First-principles data

Compound & Space group & Functional & Mixing energy relative to Ba$_2$SnO$_4$ and Sr$_2$SnO$_4$ in the I4/mmm structure [meV/atom] \\
\hline
BaSrSnO4 & Cmcm & HSE06 & 12.56 \\